formula	space group	case	theory	remark	result
rhombohedral Bi2Se3	R-3m	Ca on Bi's site	HSE06	-	distance between Ca and its nearest neighbor Se in the -1 charge state 2.93 angstrom; Ca dopant offset from the lattice site at q = -1 0.09 angstrom
unsupported (110) nanosheet comprising 6 cationic layers of t-Hf0.5Zr0.5O2 (P42/nmc)	-	hkl for a 3.6 × 3.6 × 5.2 Å cell, Hf/Zr planes alternating, +2 O (peroxide) per face per 26 Å²	r2SCAN on r2SCAN+rVV10 geometries	not checked against measurements; the bare film is only metastable; it may have no barrier to the lower form; only metastable	E_ads per O bound as peroxide (vs. bare film + O2, negative if favorable) -0.027 eV
non-crystalline In-Ga oxide of metal composition In:Ga = 1:2	-	Ga atom (bonded to 4 O at 1.83 to 1.95 Å), melt-quench model no. 3, without defects	r2SCAN with semicore states	such values missed their lab check; a learned potential made the glass	⁷¹Ga quadrupolar coupling constant C_Q 24.7 MHz
gas-phase ligand exchange VOCl3 + Al(N(CH3)2)3 → VO(N(CH3)2)Cl2 + Al(N(CH3)2)2Cl	-	-	ωB97M-V on a saddle from the learned potential OrbMol-v2	not checked against measurements; DFT didn't confirm this saddle	transition-state energy without ZPE or thermal corrections vs. the free reactants (singlet route, step 2 of 2) -123.8 kJ mol⁻¹
an O vacancy with added 2 H near the interface of amorphous Hf0.5Zr0.5O2 on amorphous SiO2	-	1.2 Å into the amorphous Hf0.5Zr0.5O2 from interface 1	TASK	one site in one model; a metastable level in HSE06; the passivant doesn't stay bonded at the defect; a nearby site is lower; a lower state of another sort isn't counted; its depth differs with its charge; the same calculation in HSE06 missed its lab check	trap energy E_T − E_V for the +4/+3 transition, with respect to the a-Hf0.5Zr0.5O2 valence band 3.88 eV
a-In2O3	-	In atom (bonded to 6 O; 3.58 Å from the defect) at interstitial H (charge -1; as a hydroxyl; nearest metals In at 2.5 Å, In at 2.6 Å, In at 2.8 Å, In at 2.9 Å and In at 3.3 Å)	r2SCAN	such values missed their lab check, which had only other elements; a learned potential made the glass; it may ionize in a larger cell; metals trap two of the electrons, and in HSE06 such forms are almost never as stable as charge +1	C_Q (e²qQ/h) of ¹¹⁵In 84 MHz; asymmetry parameter η of the electric field gradient tensor 0.88
8-formula-unit perovskite BaZrO3 cell containing 2 In in place of Zr and 1 vacant O site	-	energetically lowest arrangement found, zero-stress geometry, Pmm2, pseudocubic a ≤ b ≤ c (a shortest, c longest)	PBEsol	the same calculation in PBEsol on the r2SCAN+rVV10 structure missed its lab check	aa component of the electronic dielectric tensor 4.89; high-frequency relative permittivity ε_∞ in the b direction 4.72; ε_∞ along c 4.95
monoclinic HfO2	P21/c	S on O's site next to Zr on Hf's site, charge -1, spin 1/2, on the O site with 3 Hf at a mean 2.08 Å, about C1 symmetry, nucleus: Hf with 6 O at 2.04 to 2.34 Å and 1 S at 2.37 Å, 4.47 Å from the atom with the most spin	PBEsol on HSE06 geometries	hardly checked against measurements for such a metal; the isotropic part lacks core polarization	A_iso(¹⁷⁷Hf) 7.09 MHz; ¹⁷⁷Hf dipolar HFC A_dip (A∥ = A_iso + 2A_dip) 0.42 MHz